crystal  space group  functional  density of electronic states g(E) within roughly 0.2 eV on either side of the Fermi level [states/eV per atom]  spin polarization near the Fermi level [%]  highest spin magnetic moment among all atomic sites [μB]
Sc3CoIn2  P4/mmm  DFT-PBEsol  0.587  -6.51  0.701